Simulation summary

HSE06@PBE predicts that Ga2Al2SbAs3 [Cm] (+0.75% biaxial strain in the (010) plane) has a theoretical energy gap of 1.06 eV.

HSE06@PBE predicts that cristobalite silicon dioxide [P41212, no. 92] has a theoretical energy gap of 7.57 eV. In the lab, SiO2 (phase not stated) shows a band gap of 9.0 eV (300 K).